Calculated properties

cubic GaNiRhSc in F-43m; LAK; electronic density of states near the Fermi level (within about 0.2 eV) 0.771 states/eV per atom; Fermi velocity averaged over the Fermi surface 3.698 10⁵ m/s
orthorhombic Cu$_3$SrO$_4$ in Cmmm, under uniaxial strain of -1% in the [010] direction; GGA-PBEsol; electronic density of states near the Fermi level (within about 0.2 eV) 0.319 states/eV per atom; spin polarisation near the Fermi level -0.29 %; largest local magnetic moment (spin contribution) 0.164 μ_B